Calculated properties

r2SCAN+rVV10 run on clean Ir(111), band of the bend of CH bonded to two C and Ru (the 5th highest in wavenumber of 6 such; 2 modes per cell) at the reacting site after the step RuCp2 → Ru(C5H5)* + C5H5*, 1.0 nm² cell (remark: such values missed their lab check in r2SCAN+rVV10; the product may have lower forms) finished: harmonic frequency ω of the band's lowest-frequency mode = 889 cm-1, ω_harm (highest mode of the band) = 893 cm-1
ωB97M-V//ωB97X-D3(BJ) run on gaseous MnCp(CO)2(PH3), name: dicarbonyl(cyclopentadienyl)(phosphine)manganese (remark: not checked against measurements; the double hybrid and the other functionals disagree) finished: vertical ionization potential = 7.08 eV, adiabatic ionization energy = 6.64 eV, AEA to a weakly bound anionic complex of fragments = 0.02 eV
PBE0-D3(BJ)/SMD//B3LYP-D4 run on neutral hydrolysis of the Nb–N bond of NbO(OH)₂-NHNbO(OH)₂ (a model cluster for the oxidized niobium nitride surface) in water, 3 further explicit waters, in pure water, hydrolysis (remark: this method missed its lab check; the metal has fewer neighbors than in many solids, so may react far more easily than its film; the metal may hold too few waters; ωB97M-V's barriers on metals are below measured ones; forms with a further bridge, which can be much lower, were left out) finished: free energy of activation ΔG_act (25 °C, max. rise from reactants or any prior minimum) = 26.2 kJ/mol, log10 of the Eyring rate constant per bond (s⁻¹) in pure water at 25 °C = 8.2
PBE0-D3(BJ)/SMD//B3LYP-D4 run on oxidation of the Ga–As bond in the GaAs cluster model Ga(OH)₂(H₂O)-AsH₂ by Cl₂ in aqueous solution, 3 further explicit waters, etchant at 1 mol/L, multistep oxidation (remark: this method missed its lab check; rough, as its top isn't a saddle; the metal has fewer neighbors than in many solids, so may react far more easily than its film; the metal may hold too few waters; ωB97M-V's barriers on metals are below measured ones) finished: free energy of activation ΔG_act (25 °C, max. rise from reactants or any prior minimum) = 12.5 kJ/mol, log₁₀(k_TST/s⁻¹) per bond (25 °C, [etchant] = 1 M) = 10.6
rev-vdW-DF2 run on Al(C2H5)3 adsorbed on Al-terminated RuAl(100) precovered with 1.9 dmbd per nm², 1.61 nm² cell, dmbd: 2,3-dimethylbutadiene finished: d_min(Al_ads-Al_surf) = 2.64 Å, shortest Al-Ru distance (adsorbate Al, surface Ru) = 2.81 Å, shortest C-Al distance (adsorbate C, surface Al) = 2.21 Å, length of the longest Al-C bond within the adsorbed species = 2.17 Å, longest C–C bond in the adsorbed species = 1.55 Å
HSE06 on r2SCAN geometries run on In-Ga-Zn oxide (amorphous, 1:1:4 metal atomic ratio), Zn atom (bonded to 4 O at 1.91 to 2.09 Å) (the lower in coupling of 2 such), defect-free, quenched sample 6 (remark: such values missed their lab check; a learned potential made the glass) finished: nuclear quadrupole coupling constant C_Q of ⁶⁷Zn = 23.4 MHz
r2SCAN run on NiSi2 [Fm-3m], interstitial F, most stable site, F next to 8 Si and 6 Ni finished: Bader charge on F = -0.91 e, volume of the F atom's Bader basin = 8.2 Å3
HSE06 run on O vacancy decorated with 2 F atoms in the interfacial region of HfO₂ on Ge(001), 0.4 Å into the amorphous HfO2 from interface 1, the upper (001) face of Ge against HfO2 (remark: one site in one model; includes a wider rearrangement of the stack; not checked against measurements) finished: binding energy (positive if bound) relative to 2 separate atoms of interstitial F 3.4 Å into the amorphous HfO2 (Fermi level at the VBM of Ge) = 4.94 eV, binding energy (positive if bound) relative to 2 separate atoms of interstitial F 3.4 Å into the amorphous HfO2 (Fermi level at mid-gap of Ge) = 4.28 eV, binding energy (positive if bound) relative to 2 separate atoms of interstitial F 3.4 Å into the amorphous HfO2 (Fermi level at the CBM of Ge) = 3.61 eV
r2SCAN+rVV10 on r2SCAN geometries run on SiC [P63mc], cleavage on the (10-14) plane, 4H polytype, cut between atomic planes 0.16 Å apart, with Si outermost on one side and C on the other (remark: not checked against measurements) finished: maximum traction under rigid separation (estimated at the r2SCAN peak-traction opening) = 75.4 GPa
r2SCAN+rVV10 on rev-vdW-DF2 geometries run on clean Rh(111), ordered monolayer of the carboxylic acid C13H23F3O2 (R-COOH → RCOO* + ½ H2, R = 12,12,12-trifluorododecyl), 4.6 molecules per nm², 2 per cell (remark: not checked against measurements) finished: energy change per molecule on reaction of the gas with the uncoated surface (negative if energy is released) = -2.01 eV, work function of the bare surface = 5.25 eV
LAK on r2SCAN geometries run on a-InZnO (In:Zn = 5:1), metal atom (of those within 4 Å) whose 1s level changes most at an O vacancy (charge +2) (remark: such values missed their lab check, which had only other elements; a learned potential made the glass; some sites aren't minima in HSE06; some sites include a lasting rearrangement of the glass) finished: mean absolute ¹¹⁵In NQCC (C_Q) for the 4 sites with 6 O in the first coordination shell = 221 MHz
r2SCAN + Landauer transport run on Al-terminated θ-CuAl2(110) / 3 atomic planes of N-terminated rock-salt TiN(111) / Al-terminated θ-CuAl2(110) junction, listed from the bottom up, matched at 7:19:7 surface cells, strained by up to 1.8%, each crystal's close-packed rows turned from the last one's by 10° then 10° (remark: this method missed its lab check on sharp joins of pure metals; an idealized interface; a layer is distorted or partly rebuilt; may not be converged; a lower structure may exist) finished: RA = 14.1 fΩ m², mean electron reflection probability = 92.7 %, G/A (Landauer) = 0.06591 ×10¹⁵ S/m²
r2SCAN-D4 on a saddle from the learned potential OrbMol-v2 run on gas-phase reaction HfCp2Cl2 + Si(NH2)4 → Hf(NHSi(NH2)3)Cp2Cl + HCl, second reactant: a molecular model of an amino group; surface modeled: silicon nitride (remark: not checked against measurements; DFT didn't confirm this saddle) finished: electronic energy change from the separated reactants to the transition structure on the singlet potential energy surface = 36.8 kJ/mol
r2SCAN molecular dynamics run on Si(110):H (one H per top Si atom) plus 1.6 nm⁻² of extra H, recoil ejection of H from the surface, kick along the outward normal to the H atom, which has 1 H-Si bond to the surface and is outermost, 1.25 nm² cell at 0 K, one trajectory after a recoil of 3.901 eV finished: hydrogen height increase Δh at 2.07 fs = 0.53 Å, hydrogen height increase Δh at 4.69 fs = 1.05 Å, hydrogen height increase Δh at 8.47 fs = 1.56 Å, hydrogen height increase Δh at 13.69 fs = 2.04 Å
HSE06-D3(BJ)//r2SCAN+rVV10 run on m-ZrO₂(-111) fluorinated to 18.0 F per nm², reaction Zr(HCOO)* + 3 F* → Zr vacancy + ZrF3(HCOO)(g) at a top Zr atom (originally bonded to 6 F; already out on the surface, 6.4 Å from its lattice site), in a rebuilt form of the surface, 1.33 nm² cell (remark: not checked against measurements; includes a rearrangement of the surface; the surface has many rebuilt forms, and lower ones may exist; the surface is metastable, as it has a lower form) finished: energy change on desorption of the etch product = 3.04 eV
r2SCAN run on amorphous InGaZnO4 of low density (5.53 g/cm³), In atom (neighbours O at 2.07, 2.07, 2.08 and 2.10 Å; nearest metal Zn at 3.09 Å; 2.3 Å from the defect) at an O vacancy with one H 3.2 Å away (charge 0; as H on metal; the missing O was bonded to 3 In and 1 Ga; the metals nearest to the vacant site are In at 1.9 Å, Zn at 2.1 Å, In at 2.3 Å, Ga at 3.0 Å and Ga at 3.5 Å) (remark: a learned potential made the glass; this form is never the stable one in HSE06) finished: s-channel spin population in the atom's projector augmented-wave sphere = 0.016 electrons, p component of the local spin magnetization in the PAW sphere = 0.004 electrons, d component of the site-projected spin magnetisation (PAW sphere) = 0.002 electrons